Computed values

Q: What does transition-state theory on optB88-vdW//r2SCAN+rVV10 give for the reaction MoCp2H2 → C10H11Mo* + H* (by C-H scission; MoCp2H2 = bis(cyclopentadienyl)dihydridomolybdenum) at a full inhibitor layer of acetylacetone (enol) (bound by Hacac → C5H7O2* + ½ H2; 3.3 per nm²), less one molecule per cell, on clean Mo(110) surface (1.54 nm² slab cell, gas phase at 10 Pa) (remark: not checked against measurements; the top may be a constrained point on the way into the layer; with estimated vibrations)?
A: The Arrhenius parameter Ea for the rate constant from the adsorbed state at 250 °C is 1.94 eV, the log10(k/s⁻¹) from the adsorbed state at 250 °C is -6.8, the log10 kr (reverse reaction, kr in s⁻¹) at 250 °C is 9.2 and the log10 of the reaction probability per surface collision at 250 °C is -16.0.

Q: What does transition-state theory on rev-vdW-DF2//r2SCAN+rVV10 give for the reaction [C4H9O3P]H* + Ru(EtCp)(dmpd) → [C4H9O3P]Ru(EtCp)* + Hdmpd (Ru(EtCp)(dmpd) = (2,4-dimethylpentadienyl)(ethylcyclopentadienyl)ruthenium) at a full inhibitor layer of butylphosphonic acid (bound by BuPO3H2 + OH* → PC4H10O3* + H2O; 3.4 per nm²), less one molecule per cell, on amorphous SiO2 with 4.1 OH per nm² (1.45 nm² cell, gas at 10 Pa) (remark: not checked against measurements; from a constrained structure, not a true saddle; one patch of a glass that a learned potential made; the slab has a lower form; with estimated vibrations)?
A: The Arrhenius parameter Ea for the rate constant from the adsorbed state at 250 °C is 0.93 eV, the log10(k/s⁻¹) from the adsorbed state at 250 °C is 4.4, the log10 kr (reverse reaction, kr in s⁻¹) at 250 °C is 3.2 and the log10 of the reaction probability per surface collision at 250 °C is -7.3.

Task: estimate the transition-state theory on rev-vdW-DF2//r2SCAN+rVV10 result for the reaction O-H* + Hf(NMe2)4 → O-Hf(NMe2)3* + HNMe2 (Hf(NMe2)4 = tetrakis(dimethylamido)hafnium) at a full inhibitor layer of (dimethylamino)trimethylsilane (bound by SiMe3(NMe2) + H* → SiC3H9* + C2H7N; 2.7 per nm²) on a-MoO₃ surface (4.1 OH nm⁻²) representing the native oxide of molybdenum (1.46 nm² slab cell, gas phase at 10 Pa) (remark: not checked against measurements; a surface atom is drawn up, over an unknown barrier; from a constrained structure, not a true saddle; its electronic state is in doubt; may be too low, as electrons probably enter the slab's coarsely sampled conduction band; one patch of a glass that a learned potential made; the top may be a constrained point on the way into the layer; with estimated vibrations).
Answer: Arrhenius parameter Ea for the rate constant from the adsorbed state at 250 °C 0.88 eV, log10(k/s⁻¹) from the adsorbed state at 250 °C 3.3, log10 kr (reverse reaction, kr in s⁻¹) at 250 °C -0.4 and log10 of the reaction probability per surface collision at 250 °C -10.3

Q: What does transition-state theory on rev-vdW-DF2//r2SCAN+rVV10 give for the reaction N-H* + Hf(NMe2)4 → N-Hf(NMe2)3* + HNMe2 (Hf(NMe2)4 = tetrakis(dimethylamido)hafnium) at a full inhibitor layer of butanoic acid (bound by nPrCOOH + NH2* → C4H7O2* + NH3; 4.3 per nm²), less one molecule per cell, on amorphous Si₃N₄ film surface with NH₂ and NH site densities of 4.3 and 4.3 nm⁻², respectively (1.16 nm² slab cell, gas phase at 10 Pa) (remark: not checked against measurements; an unconfirmed saddle; its edge-sharing tetrahedra may be unusually reactive; one patch of a glass that a learned potential made; the slab has a lower form; with estimated vibrations)?
A: The Arrhenius parameter Ea for the rate constant from the adsorbed state at 250 °C is 2.15 eV, the log10(k/s⁻¹) from the adsorbed state at 250 °C is -12.1 and the log10 of the reaction probability per surface collision at 250 °C is -26.0.

Q: What does transition-state theory on optB88-vdW//r2SCAN+rVV10 give for the reaction TiCl4 → TiCl3* + Cl* at a full inhibitor layer of bis(dimethylamino)dimethylsilane (bound by SiMe2(NMe2)2 → SiC4H12N* + C2H6N*; 1.1 per nm²) on clean TiN(100) (1.78 nm² slab cell, gas phase at 10 Pa) (remark: not checked against measurements; with estimated vibrations)?
A: The Arrhenius parameter Ea for the rate constant from the adsorbed state at 250 °C is 0.31 eV, the log10(k/s⁻¹) from the adsorbed state at 250 °C is 10.1, the log10 kr (reverse reaction, kr in s⁻¹) at 250 °C is 8.3 and the log10 of the one-way (forward) rate per site in s⁻¹ at 250 °C, with no reverse reaction is 4.2.

Q: What does transition-state theory on HSE06-D3(BJ)//r2SCAN+rVV10 give for the reaction O-H* + Hf(NMe2)4 → O-Hf(NMe2)3* + HNMe2 (Hf(NMe2)4 = tetrakis(dimethylamido)hafnium) at a full inhibitor layer of hexamethyldisilazane (bound by SiMe3(NHSiMe3) + H* → SiC3H9* + SiC3H11N; 2.5 per nm²) on a-HfO₂ with an OH site density of 6.7 sites/nm² (1.19 nm² slab cell, gas phase at 10 Pa) (remark: not checked against measurements; one patch of a glass that a learned potential made; the top may be a constrained point on the way into the layer; with estimated vibrations)?
A: The Arrhenius parameter Ea for the rate constant from the adsorbed state at 250 °C is 1.52 eV, the log10(k/s⁻¹) from the adsorbed state at 250 °C is -4.9 and the log10 of the reaction probability per surface collision at 250 °C is -16.2.

Q: What does transition-state theory on rev-vdW-DF2//r2SCAN+rVV10 give for the reaction PCl3 → PCl2* + Cl* (opening one of the surface's Si-Si bonds) on Si(100)-2×1:Cl, with a single Cl on every dimer atom (1.18 nm² slab cell, gas phase at 10 Pa) (remark: this method missed its lab check on sticking probabilities)?
A: The Arrhenius parameter Ea for the rate constant from the adsorbed state at 250 °C is 2.24 eV, the log10(k/s⁻¹) from the adsorbed state at 250 °C is -9.2, the log10 kr (reverse reaction, kr in s⁻¹) at 250 °C is 5.1 and the log10 of the one-way (forward) rate per site in s⁻¹ at 250 °C, with no reverse reaction is -19.2.

Task: estimate the transition-state theory on optB88-vdW//r2SCAN+rVV10 result for the reaction O-H* + Ti(NMe2)4 → O-Ti(NMe2)3* + HNMe2 (Ti(NMe2)4 = tetrakis(dimethylamido)titanium) at a full inhibitor layer of acetic acid (bound by AcOH + OH* → C2H3O2* + H2O; 4.1 per nm²), less one molecule per cell, on a-TiO₂ with an OH site density of 4.1 sites/nm² (1.46 nm² slab cell, gas phase at 10 Pa) (remark: not checked against measurements; from a constrained structure, not a true saddle; one patch of a glass that a learned potential made; with estimated vibrations).
Answer: Arrhenius parameter Ea for the rate constant from the adsorbed state at 250 °C 0.17 eV, log10(k/s⁻¹) from the adsorbed state at 250 °C 5.9, log10 kr (reverse reaction, kr in s⁻¹) at 250 °C -1.8 and log10 of the reaction probability per surface collision at 250 °C -3.4

Q: What does transition-state theory on HSE06-D3(BJ)//r2SCAN+rVV10 give for the reaction C2H3O2* + H2 → AcOH + H* at a full inhibitor layer of acetic acid (bound by AcOH + OH* → C2H3O2* + H2O; 5.6 per nm²) on Cu₂O(100) surface bearing 5.6 bridging OH groups per nm², representing the native oxide of copper (1.43 nm² slab cell, gas phase at 10 Pa) (remark: r2SCAN+rVV10 missed its lab check on layers' densities and losses; a lower path may exist; the reference surface relaxed to a lower form)?
A: The Arrhenius parameter Ea for the rate constant from the adsorbed state at 250 °C is 0.75 eV, the log10(k/s⁻¹) from the adsorbed state at 250 °C is 3.1, the log10 kr (reverse reaction, kr in s⁻¹) at 250 °C is 10.8 and the log10 of the reaction probability per surface collision at 250 °C is -10.4.

Task: estimate the transition-state theory on ωB97M-V//r2SCAN+rVV10 result for the reaction O-H* + SiH3(nBu) → O-SiH2(nBu)* + H2 (SiH3(nBu) = butylsilane) on a-Al₂O₃ with an OH site density of 7.2 sites/nm² (1.11 nm² slab cell, gas phase at 10 Pa) (remark: r2SCAN+rVV10 missed its lab check on sticking probabilities; a higher saddle may lie on the way; includes a surface proton's move; one patch of a glass that a learned potential made; the slab has a lower form).
Answer: Arrhenius parameter Ea for the rate constant from the adsorbed state at 250 °C 0.99 eV and log10(k/s⁻¹) from the adsorbed state at 250 °C 1.4

Task: estimate the transition-state theory on optB88-vdW//r2SCAN+rVV10 result for the reaction Hf(OtBu)4 → C16H35HfO4* + H* (by C-H scission; Hf(OtBu)4 = tetrakis(tert-butoxo)hafnium) at a full inhibitor layer of acetic acid (bound by AcOH → C2H3O2* + ½ H2; 7.4 per nm²), less one molecule per cell, on clean W(110) surface (1.48 nm² slab cell, gas phase at 10 Pa) (remark: not checked against measurements; a higher saddle may lie on the way; with estimated vibrations).
Answer: Arrhenius parameter Ea for the rate constant from the adsorbed state at 250 °C 3.13 eV, log10(k/s⁻¹) from the adsorbed state at 250 °C -20.4, log10 kr (reverse reaction, kr in s⁻¹) at 250 °C 12.9 and log10 of the reaction probability per surface collision at 250 °C -33.9

Task: estimate the transition-state theory on r2SCAN+rVV10 result for the reaction C2H5O* + H2O → EtOH + OH* at a full inhibitor layer of ethanol (bound by EtOH → C2H5O* + ½ H2; 5.7 per nm²) on bare Ru(0001) (1.57 nm² cell, gas at 10 Pa) (remark: this method missed its lab check on layers' densities and losses; a barrierless path may exist; includes a rearrangement of the surface).
Answer: Arrhenius parameter Ea for the rate constant from the adsorbed state at 250 °C 0.07 eV, log₁₀ of the Arrhenius prefactor for the surface reaction starting from the adsorbed state, in s⁻¹, at 250 °C 12.6 and log10(k/s⁻¹) from the adsorbed state at 250 °C 11.9

Task: estimate the transition-state theory on optB88-vdW//r2SCAN+rVV10 result for the reaction O-H* + Ru(EtCp)(dmpd) → O-Ru(EtCp)* + Hdmpd (Ru(EtCp)(dmpd) = (2,4-dimethylpentadienyl)(ethylcyclopentadienyl)ruthenium) on a-Ta₂O₅ with an OH site density of 4.7 sites/nm² (1.27 nm² slab cell, gas phase at 10 Pa) (remark: r2SCAN+rVV10 missed its lab check on sticking probabilities; a lower path may exist; one patch of a glass that a learned potential made; the saddle may be that of another motion; the slab has a lower form; with estimated vibrations).
Answer: Arrhenius parameter Ea for the rate constant from the adsorbed state at 250 °C 0.60 eV, log10(k/s⁻¹) from the adsorbed state at 250 °C 7.1, log10 kr (reverse reaction, kr in s⁻¹) at 250 °C 10.5 and log10 of the one-way (forward) rate per site in s⁻¹ at 250 °C, with no reverse reaction 4.1

Q: What does transition-state theory on r2SCAN+rVV10 give for the reaction pyridine → C5H4N* + H* (by C-H scission) on bare C54-TiSi2(001) (1.57 nm² cell, gas at 10 Pa) (remark: this method missed its lab check on sticking probabilities; other bonds change too; the slab has a lower form)?
A: The Arrhenius parameter Ea for the rate constant from the adsorbed state at 250 °C is 0.45 eV, the log₁₀ of the Arrhenius prefactor for the surface reaction starting from the adsorbed state, in s⁻¹, at 250 °C is 13.3, the log10(k/s⁻¹) from the adsorbed state at 250 °C is 8.9, the log10 kr (reverse reaction, kr in s⁻¹) at 250 °C is 7.4 and the log10 of the reaction probability per surface collision at 250 °C is 0.0.

Task: estimate the transition-state theory on rev-vdW-DF2//r2SCAN+rVV10 result for the reaction [C6H6N]* + TaCl5 → Cl* + [C6H6N]TaCl4 at a full inhibitor layer of aniline (bound by aniline → C6H6N* + ½ H2; 5.4 per nm²), less one molecule per cell, on clean Cu(111) surface (1.48 nm² slab cell, gas phase at 10 Pa) (remark: not checked against measurements; a higher saddle may lie on the way; a lower path may exist; an unconfirmed saddle; with estimated vibrations).
Answer: Arrhenius parameter Ea for the rate constant from the adsorbed state at 400 °C 2.44 eV, log10(k/s⁻¹) from the adsorbed state at 400 °C -5.5 and log10 of the reaction probability per surface collision at 400 °C -20.0

Task: estimate the transition-state theory on optB88-vdW//r2SCAN+rVV10 result for the reaction [C4H12NSi]H* + HfCl4 → [C4H12NSi]HfCl3* + HCl at a full inhibitor layer of bis(dimethylamino)dimethylsilane (bound by SiMe2(NMe2)2 + 2 H* → SiC4H13N* + C2H7N; 2.0 per nm²) on amorphous WO₃ slab with a surface OH density of 4.1 per nm², modeling the native oxide on tungsten (1.46 nm² slab cell, gas phase at 10 Pa) (remark: not checked against measurements; from a constrained structure, not a true saddle; one patch of a glass that a learned potential made; other bonds change too; the products lie above the transition state; the reference layer relaxed to a lower form; with estimated vibrations).
Answer: Arrhenius parameter Ea for the rate constant from the adsorbed state at 250 °C 1.05 eV, log10(k/s⁻¹) from the adsorbed state at 250 °C 3.0 and log10 of the reaction probability per surface collision at 250 °C -4.5

Task: estimate the transition-state theory on HSE06-D3(BJ)//r2SCAN+rVV10 result for the reaction Si-H* + BuSH → Si-SBu* + H2 (BuSH = butanethiol) on hydrogen-passivated Si₀.₅Ge₀.₅(100)-(2×1) surface with a single H on every dimer atom (1.22 nm² slab cell, gas phase at 10 Pa) (remark: r2SCAN+rVV10 missed its lab check on sticking probabilities; one random arrangement of the alloy).
Answer: Arrhenius parameter Ea for the rate constant from the adsorbed state at 250 °C 1.52 eV, log10(k/s⁻¹) from the adsorbed state at 250 °C -2.7, log10 kr (reverse reaction, kr in s⁻¹) at 250 °C -9.5 and log10 of the reaction probability per surface collision at 250 °C -15.6